{"formula": "BaHgMnCl4", "sg": "P21/m", "xc": "r²SCAN+U+rVV10", "V/N [Å³ per atom]": 29.7}